At the hybrid DFT (HSE06) level, Rb2CuBr3 in Pnma shows a calculated widest band gap in the vicinity of the Fermi level of 3.557 eV and a calculated ε(lowest unoccupied) − ε(highest occupied) of 3.557 eV.

At the AM05 level, a fluorine atom occupying an oxygen lattice site (FO) (site 2 of 3) in Sr2HfPbO6 in P2_1/c (1 in 24) (remark: doubtful) shows a calculated widest band gap in the vicinity of the Fermi level of 1.622 eV.

According to TASK, triclinic CaGe2O5 has a calculated widest band gap in the vicinity of the Fermi level of 4.434 eV and a calculated ε(lowest unoccupied) − ε(highest occupied) of 4.434 eV.

At the hybrid DFT (HSE06) level, In6Ga12As17Te in R3m shows a calculated widest band gap in the vicinity of the Fermi level of 0.617 eV and a calculated ε(lowest unoccupied) − ε(highest occupied) of 0.000 eV.